Computed values

4H-carborundum (P63mc, #186), Mn in an interstitial position, 4H polytype, charge +1 | HSE06 hybrid DFT | Mn–Si distance to the 3 nearest Si neighbors 2.09 Å | k_stretch(Mn–Si) for the 3 nearest Si atoms 14.1 eV/Å² | Mn–C distance to the 3 nearest C neighbors 2.15 Å | k_stretch(Mn–C) for the 3 nearest C atoms 8.2 eV/Å² | d(Mn–C) for the 4th–6th nearest C atoms 2.21 Å | radial spring constant between manganese and the 4th to 6th closest carbon atoms 5.2 eV/Å²